Computed values

Calculations on an O atom (bonded to 1 In and 2 Ga at 1.86 to 2.14 Å) in amorphous InGaZnO4 (cooled at 3 K/ps) (defect-free, quenched sample 2) with HSE06 on r²SCAN geometries (remark: such values missed their lab check; a learned potential made the glass) yield a NQCC C_Q for ¹⁷O of 5.80 MHz.

Calculations on the band of the skeletal bend at Si bonded to C and three O (the lower in wavenumber of 2 such; 2 modes per cell) at the reacting site after the step O-H* + SiPh(OMe)3 → O-SiPh(OMe)2* + MeOH on amorphous SiO2 surface with 4.1 OH groups per nm² (supercell cross-section 1.5 nm²) with GGA-PBEsol (remark: not checked against measurements; one small patch, and a learned potential made the glass; the product may have lower forms; less sure, as it couples to atoms that were held) yield an IR intensity per cell with the field normal to the surface of 22 km/mol.

Calculations on NH3 adsorbed on Ru(0001) precovered with 1.9 (EtCp) per nm² (1.59 nm² cell) with r²SCAN+rVV10//rev-vdW-DF2 (remark: the same calculation in rev-vdW-DF2 missed its lab check on clean surfaces) yield a chemisorption or physisorption energy (negative if bound) of -0.90 eV.

Calculations on BF3/m-HfO2(-111), hydroxylated (terminal OH: 2.3 nm⁻², bridging OH: 2.3 nm⁻², H2O: 2.3 nm⁻²) (molecular adsorption, coverage 0.76 nm⁻²) with RPBE-D3//r²SCAN+rVV10 (remark: not checked against measurements; a bond of the surface opens) yield an E_slab+ads − E_slab − E_ads,free of -1.38 eV.

Calculations on an isolated system of two neutral antimony atoms (head-on impact, CM-frame energies, lowest electronic state obtained) with scalar-relativistic ωB97M-V (remark: not checked against measurements) yield a closest-approach distance at 1000 eV of 0.737 Å and a closest-approach distance at 3000 eV of 0.531 Å.

Calculations on the etch step (*Si)3SiH + H2O(g) + H2O(g) → (*Si)2SiH(OH) + *SiH + H2O(g) (H2O breaking the Si-Si back bond, with a second H2O as the proton's relay) on Si(111) covered by 1 ML H (one per top Si atom) (1.15 nm^2 surface supercell) with rev-vdW-DF2//r²SCAN+rVV10 (remark: not checked against measurements) yield a co-adsorption energy of both molecules before reaction (negative if bound) of -0.44 eV, an energy of reaction between the separated reactants and the separated products of 0.16 eV, a ΔE_rxn (separated reactants → adsorbed products, before desorption) of -0.21 eV and an E_des(product) of 0.37 eV.

With r²SCAN+rVV10, we obtain for the reaction Mo(CO)* + CO(g) → Mo(CO)2* at the added Mo atom (originally bonded to 4 Mo) on Mo(110) with an adatom (1.75 nm^2 surface supercell) (remark: not checked against measurements; a state may be metastable) a reaction energy of the ligand's uptake of -2.75 eV.